DFT results

| compound | symmetry | case | method | remark | result |
|---|---|---|---|---|---|
| HfZrO$_4$ (hafnium zirconate) | Pc | complex of a vacancy on the O sublattice and the H interstitial ($\mathrm{V_{O}}$–$\mathrm{H_{i}}$), polar orthorhombic polymorph, (001) planes occupied alternately by hafnium and zirconium, defect of net charge -3 at the oxygen position 2.04 to 2.16 Å from 2 Zr and 2.13 Å from 1 Hf | DFT-r2SCAN | such values missed their lab check, which had only other elements | initial-state Zr 3d core-level binding energy shift relative to the pristine crystal for an atom 1.9 Å from the defect center -1.80 eV; initial-state Zr 3d core-level binding energy shift relative to the pristine crystal for an atom 2.1 Å from the defect center -1.89 eV; initial-state Zr 3d core-level binding energy shift relative to the pristine crystal for an atom 3.6 Å from the defect center -0.38 eV |
| gaseous InF3(thf) | - | name: trifluoro(tetrahydrofuran)indium | ωB97M-V//ωB97X-D3(BJ) | - | In 5s character of the added electron's orbital in the dissociated anion 49 %; In 5p character of the added electron's orbital in the dissociated anion 23 %; F 2p character of the added electron's orbital in the dissociated anion 22 %; excess-electron orbital weight outside the occupied shells of the isolated atoms (dissociated anion) 6 %; RMS radius of the excess-electron orbital in the fragmented anion 1.8 Å |
| bare Ru(0001) | - | F atom (bonded to Hf) of intact adsorbed HfF4, coverage 0.99 per nm² | r2SCAN on r2SCAN+rVV10 geometries | - | Bader atomic charge q(F) in the electronic ground state -0.69 e; atoms-in-molecules (AIM) charge on F with the core vacancy present and its charge counted 0.02 e; gain in QTAIM electron population of the adsorbate due to the core hole (exaggerates the charge transfer) 0.63 |
| HfSiO4 | I41/amd | P on Si's site next to interstitial H, charge 0, Cs symmetry, local vibrational mode: the 3rd highest of 6, a bend or wag of H across its bond to P | DFT-r2SCAN | may lie within the host's longitudinal optical band | mode kinetic energy fraction on the defect H 0.82; fractional contribution to the mode's kinetic energy from the larger contributor of 2 oxygen atoms 1.61 Å from the defect's phosphorus 0.08; proportion of the vibrational mode's kinetic energy carried by an O neighbour 1.61 Å away from the P of the defect (lesser share of 2 such neighbours) 0.08; inclination to the c axis of the motion of the hydrogen atom in the defect 90 degrees |